| Crystal | Symmetry | System | Theory | Remark | Result |
|---|---|---|---|---|---|
| GaAs | F-43m | ordered substitutional alloy with Mg occupying 1/8 of the Ga sites, cell formula Ga7MgAs8, SG F-43m, charge 0, tensile axis [111], other σij = 0 | DFT (r2SCAN) | - | Ga-As bond length (most elongated bond of this type) under a tensile strain of 12.5% 2.785 Å; Ga-As bond length (most elongated bond of this type) under a tensile strain of 14.4% 2.905 Å; Ga-As bond length (most elongated bond of this type) under a tensile strain of 15% 2.962 Å; Ga-As bond length (most elongated bond of this type) under a tensile strain of 15.6% 3.009 Å; Ga-As bond length (most elongated bond of this type) under a tensile strain of 16.2% 3.157 Å; Ga-As bond length (most elongated bond of this type) under a tensile strain of 17.5% 3.499 Å |
| gas-phase reaction ZrPhCl3 → ZrCl3 + Ph | - | - | r2SCAN-D4//PBE0-D3(BJ) | not checked against measurements | BDE at 298 K 314.9 kJ mol⁻¹ |
| Pca2_1 HfO2 (011) slab in vacuum (6 cation layers) | - | polar direction c, 37 Å² surface cell with 1 F⁻ attached to the positive face and 1 O exchanged for F on the negative face | r2SCAN+rVV10 | not checked against measurements | mean bond length of fluorine with 2 cation neighbours on the negatively polarised face 2.18 Å; ⟨q_Bader⟩ of F bound to 2 cations at the P− face -0.78 e; mean bond length of oxygen with 2 cation neighbours on the negatively polarised face 2.02 Å; ⟨q_Bader⟩ of O bound to 2 cations at the P− face -1.27 e; mean bond length of oxygen with 3 cation neighbours on the negatively polarised face 2.11 Å; ⟨q_Bader⟩ of O bound to 3 cations at the P− face -1.31 e |
| gaseous RhCl4⁻ | - | triplet, anion of: rhodium tetrachloride | ωB97X-D3(BJ) | - | charge on the Rh atom from Hirshfeld population analysis (HPA) 0.37 e; Hirshfeld (stockholder) charge of each Cl atom -0.34 e; spin population (Hirshfeld) of the rhodium atom 1.49; spin population (Hirshfeld) of each chlorine atom 0.13 |
| α-Al2O3 | R-3c | Au on Al's site, in its lowest form at each charge | DFT (r2SCAN) | the supercell may bias an open shell's anisotropy; not checked against measurements | minimum principal component of the elastic dipole tensor, charge state -1, Fermi level at the valence band maximum (positive for expansion) 13.1 eV; intermediate principal value of the elastic dipole tensor (positive = expansive) for charge state -1, Fermi level at the VBM 24.2 eV; highest principal component of the elastic dipole tensor, P_max (charge state -1, Fermi level at the valence band maximum, positive for expansion of the host) 29.5 eV |
| the reaction Ti(N(CH3)2)2Cl* + Al(CH3)3Cl* → Ti(N(CH3)2)2(CH3)Cl* + Al(CH3)2Cl* on Al-terminated γ-TiAl(110) | - | - | optB88-vdW//rev-vdW-DF2 | this method puts whole depositions too far uphill | ΔEr (each adsorbed species calculated separately) -0.40 eV |
| tetragonal BaTiO3 | P4mm | Fe_Ti center | hybrid DFT (HSE06) | the perfect host is probably unstable at 0 K | shortest Fe–O bond length, q = +2 1.72 Å; off-center displacement of Fe (charge state +2) 0.08 Å; shortest Fe–O bond length, q = +1 1.73 Å; off-center displacement of Fe (charge state +1) 0.04 Å; shortest Fe–O bond length, q = -1 1.90 Å; off-center displacement of Fe (charge state -1) 0.03 Å |
| gas-phase dissociation ZnCl(NEtMe) → ZnCl + NEtMe | - | - | PBE0-D3(BJ)//ωB97X-D3(BJ) | not checked against measurements | D_0 2.73 eV |
| a-In–Ga–Zn–O with cation ratio In:Ga:Zn = 2:1:2 | - | O atom (neighbours Ga at 1.81 Å (which has 4 O), In at 2.11 Å (5 O), In at 2.16 Å (5 O); 2.63 Å from the defect) at interstitial H (charge -1; as H on metal; nearest metals In at 1.8 Å, In at 2.0 Å, In at 3.0 Å, Ga at 3.0 Å and Zn at 3.2 Å) | LAK on r2SCAN geometries | such values missed their lab check; a learned potential made the glass; usually not the lowest form at this charge | oxygen-17 quadrupolar coupling C_Q 3.81 MHz; ηQ 0.51 |
| rutile-phase TiO2 with 4 substitutional Hf on the Ti sublattice per 8-formula-unit supercell | - | one special quasirandom structure, stress-free, Cm, axes referred to ideal rutile with a ≤ b, single-domain state at 0 K, strain held fixed | DFT (PBEsol) | the same calculation in r2SCAN+rVV10 missed its lab check; the cell is polar, so this may be a frozen ferroelectric's response; undoped rutile TiO2 comes out much too soft | effective dielectric constant along the c axis over a ±1 MV/cm field range 117; polarization change ΔP from 0 to 1 MV/cm along the stiffer of the ±c directions 9.23 μC cm⁻²; stored energy per unit volume at 1 MV/cm applied along c in the stiffer sense 4.37 J/cm³; induced dipole moment per unit volume at 1 MV/cm along +c or −c, whichever is dielectrically softer 11.33 μC cm⁻²; energy storage density at 1 MV/cm in the softer direction along the c axis 5.67 J/cm³ |
| gaseous AsCl2(NEtMe)⁻ | - | doublet, anion of: dichloro(ethylmethylamino)arsine | ωB97X-D3(BJ) | - | shortest distance from the central arsenic atom to a ligand chlorine atom 2.484 Å; longest As(center)–Cl(ligand) distance 2.536 Å; As-N internuclear distance 1.825 Å; ∠Cl–As–Cl 166 °; smallest angle subtended at arsenic by its chlorine and nitrogen neighbours 91 °; largest Cl–As–N bond angle 93 ° |
| gas-phase dissociative ionization e⁻ + Ga(allyl)Me → GaMe⁺ + allyl + 2 e⁻ | - | - | PBE0-D3(BJ)//ωB97X-D3(BJ) | not checked against measurements | thermodynamic energy threshold E_thr at 0 K 8.54 eV |
| bare AlN(10-10) | - | Al atom (in C2H6Al; bonded to 2 C, and to 2 N of the surface) of reacted AlMe3 (split into C2H6Al (on Al and N) and CH3 (on Al)), coverage 1.08 per nm² | r2SCAN ΔSCF on r2SCAN+rVV10 geometries | its lab check passed, but had no case like this; other products may be lower | Al 2p3/2 binding energy shift relative to the substrate peak 1.04 eV; initial-state contribution to the Al 2p3/2 core-level shift relative to the substrate peak 0.86 eV; Al 2p3/2 XPS shift due to final-state effects, measured from the substrate's own peak 0.18 eV |
| the aqueous cleavage of the Si-O bond of Si(OSi(OH)3)2F-OSi(OH)3 (a cluster model of SiO2) by water (helped by H3PO4) | - | 3 further explicit waters, etchant at 1 mol/L, associative path | ωB97M-V/SMD//B3LYP-D4 | this method missed its lab check | Gibbs free energy of association of the separated reactants into the reactant complex at 25 °C 11.2 kJ mol⁻¹; ΔG for forming the first intermediate, an adduct, from the separate reactants at 25 °C 53.5 kJ mol⁻¹; second-intermediate free energy referenced to the free reactants (adduct, 25 °C) 66.7 kJ mol⁻¹; ΔG(INT3, adduct) vs. separated reactants at 25 °C 57.9 kJ mol⁻¹; Gibbs free energy of the fourth transition state (Si-O bond cleavage) relative to the separated reactants at 25 °C 57.9 kJ mol⁻¹; Gibbs free energy of the product complex relative to the separated reactants at 25 °C 42.4 kJ mol⁻¹ |
| the aqueous cleavage of the Si-Ge bond of SiH(GeH3)2-GeH3 (a cluster model of SiGe) by water | - | 3 further explicit waters, in pure water, associative path | ωB97M-V/SMD//B3LYP-D4 | this method missed its lab check | electronic energy of the reactant complex relative to the isolated reactants -25.3 kJ mol⁻¹; electronic energy of TS1 (Si–O bond formation and 2 H transfers) relative to the separated reactants 76.0 kJ mol⁻¹; electronic energy of INT1 (adduct) relative to the isolated reactants 74.0 kJ mol⁻¹; Eel(TS2, Si–Ge cleavage) − Eel(separated reactants) 77.6 kJ mol⁻¹; electronic energy of IM2 (bond cleaved, new group attached to the centre) with respect to the isolated reactants 67.4 kJ mol⁻¹; electronic energy of TS3 (2 H transfers) relative to the separated reactants 85.1 kJ mol⁻¹ |
| rutile cell of 8 TiO2 formula units with 2 Ti replaced with In and 1 O atom removed | - | Imm2 symmetry, lowest in energy of the configurations tested, relaxed at zero stress, axes as in ideal rutile (a ≤ b) | r2SCAN+rVV10 | this method missed its lab check; undoped rutile TiO2 comes out much too soft | ω_soft (E ∥ a) 219 cm⁻¹; wavenumber of the soft transverse optical phonon polarised along b 219 cm⁻¹; frequency of the soft mode polarized along c 146 cm⁻¹; fraction of the a-axis ionic permittivity due to the soft mode 0.41; soft-mode fraction of the ionic dielectric tensor component ε_ion,bb 0.41; soft-mode dielectric strength normalised to the sum over all polar phonons (E ∥ c) 0.12 |
| clean W(110) | - | O atom (bonded to C, and to W of the surface; accepting an H bond from O) of intact adsorbed hexafluoroacetylacetone (enol), adsorbed at a surface density of 0.88 × 10¹⁴ per cm² | RPBE ΔSCF on r2SCAN+rVV10 geometries | not checked against measurements | core-level O 1s binding-energy shift (relative to O bonded to C in gaseous Hhfac, after adding the adsorbate-free surface's work function) -2.85 eV |
| C | Fd-3m | H_i center, charge +1, C1 but nearly C2 symmetry, atom: the defect's H, with 2 C as neighbours | DFT (r2SCAN) | - | highest single-atom vibrational wavenumber with all other atoms frozen 3039 cm⁻¹; second-highest vibrational wavenumber from the single-atom partial Hessian (all other atoms frozen) 1627 cm⁻¹; Einstein-oscillator wavenumber ν̃_E for one atom vibrating along its axis of smallest force constant in an otherwise rigid lattice 410 cm⁻¹ |
| free-standing (011) slab of monoclinic (P21/c) ZrO2 with 8 cation layers | - | H2O uptake: 4 per 38 Å² per face | r2SCAN+rVV10 | not checked against measurements | avg. bond length of surface O (CN = 3) 2.10 Å; average net atomic charge (Bader) of surface oxygen with 3 cation neighbors -1.31 e; average M–OH bond length for surface OH coordinated to 1 cation 2.11 Å; average net charge from Bader analysis of surface OH coordinated to 1 metal center -0.69 e; ⟨M–OH⟩ bond length for surface OH shared by 2 metal centers 2.13 Å; average Bader charge of surface OH bonded to 2 cations -0.68 e |
| N-for-O substitution in amorphous Ga-Zn oxide with 5 Ga to every 1 Zn | - | at an O site with original bond lengths of 1.81 and 1.84 Å (Ga–O) and 2.08 Å (Zn–O) | DD-PBE0 | a learned potential made the glass; not checked against measurements, and a related check on crystals missed; a single hole may be bound too weakly; one site in one model | effective correlation energy U 0.41 eV |
| bare TiN(100) against amorphous SiO2 terminated by 4.1 OH per nm² | - | initial uptake of tricarbonyl(trimethylenemethane)ruthenium after the inhibitor CF3COOH (100 Pa; a layer with a one-molecule gap in each cell wherever it stays), gas-phase precursor at a pressure of 10 Pa | transition-state theory on optB88-vdW//r2SCAN+rVV10 (no better than guessing on published processes) | r2SCAN+rVV10 missed its lab check on sticking probabilities; first steps on ideal surfaces, not a film's selectivity; one patch of a glass that a learned potential made; the limits are for a further step that takes 1 s or no time; the reference surface relaxed to a lower form; the slab has a lower form; this approach missed its lab check on selectivity; uptake on TiN(100) is rough | lower limit of log10 of the uptake rate on TiN(100) over that on SiO2 at 150 °C -17.0; upper limit of the base-10 logarithm of the uptake rate on TiN(100) relative to SiO2 at 150 °C -6.2 |
| *NH3 → *NH2 + *H over Cu(111) | - | - | harmonic transition-state theory on rev-vdW-DF2 | this method missed its lab check on barriers | base-10 logarithm of the forward reaction rate constant in s⁻¹ at 200 °C -2.7; base-10 logarithm of the forward reaction rate constant in s⁻¹ at 300 °C -0.1; base-10 logarithm of the forward reaction rate constant in s⁻¹ at 400 °C 1.8; log₁₀(k_−1/s⁻¹), reverse step, per site with θ = 1 for each reacting adsorbate, T = 300 °C 4.8; log10 of the probability of reaction per surface impingement from the gas at 300 °C -9.8 |
| H interstitial in amorphous In-Ga-Zn-O (In:Ga:Zn = 4:1:1) | - | mean of the samples | HSE06 + transition-state theory with r2SCAN prefactors | a learned potential made the glass; the activation energy is too high, to judge by measurements | log10 of the defect diffusion coefficient in cm²/s at 100 °C, with the Fermi level at the CBM and trapping at charge -1 -19.5; log10 of the defect diffusion coefficient in cm²/s at 200 °C, with the Fermi level at the CBM and trapping at charge -1 -15.6; log10 of the defect diffusion coefficient in cm²/s at 300 °C, with the Fermi level at the CBM and trapping at charge -1 -13.1; log10 of the defect diffusion coefficient in cm²/s at 400 °C, with the Fermi level at the CBM and trapping at charge -1 -11.3 |
| isolated neutral B–Se atom pair | - | lowest-energy electronic solution found, classical scattering integral over the repulsive part of the pair potential, energy as ECM | scalar-relativistic ωB97M-V | not checked against measurements | transport cross section at 100 eV 2.24 Å²; transport cross section at 300 eV 1.19 Å²; transport cross section at 1000 eV 0.533 Å²; transport cross section at 3000 eV 0.213 Å² |